Within DFT (PBEsol), HgZnS2 (space group I-42d) (at 4.5 GPa) is found to have a lowest optical phonon at the zone centre (negative if imaginary) of 30.15 cm⁻¹.

MgSb4O8 (space group P-1, no. 2) (at the lattice parameters of MgBi4O8) was studied in MACE-MPA-0 (machine-learned potential) (remark: without LO-TO splitting), where its highest zone-center phonon frequency equals 604 cm-1.